{"formula": "AlVC₂", "sg": "R3̄m, no. 166", "xc": "r2SCAN", "volume [Å³ per atom]": 9}